Computed values

Formula, Case, Method, Remark, Lower limit of log10 of the uptake rate on H-terminated Si over that on SiOCH (250 °C), Lower limit of log10 of the uptake rate on H-terminated Si over that on SiOCH (400 °C), Lower limit of log10 of the uptake rate on H-terminated Si over that on SiOCH (550 °C), Upper limit of log10 of the uptake rate on H-terminated Si over that on SiOCH (250 °C), Upper limit of log10 of the uptake rate on H-terminated Si over that on SiOCH (400 °C), Upper limit of log10 of the uptake rate on H-terminated Si over that on SiOCH (550 °C)
"Si(100)-(2×1), with one H on each dimer atom versus methylated amorphous SiO2 (a model of SiOCH), with 2.8 Si-CH3 and 1.4 OH per nm²", "initial uptake of SiH2I2 after the inhibitor (dimethylamino)trimethylsilane (100 Pa; a layer with a one-molecule gap in each cell wherever it stays, which leaves SiOCH with none), precursor at 10 Pa", transition-state theory on HSE06-D3(BJ)//r2SCAN+rVV10 (no better than guessing on published processes), "r2SCAN+rVV10 missed its lab check on sticking probabilities; first steps on ideal surfaces, not a film's selectivity; one patch of a glass that a learned potential made; the limits are for a further step that takes 1 s or no time; the slab may have a lower form; this approach missed its lab check on selectivity; uptake on H-terminated Si is rough", -6.1, -4.3, -3.2, -4.1, -2.8, -1.9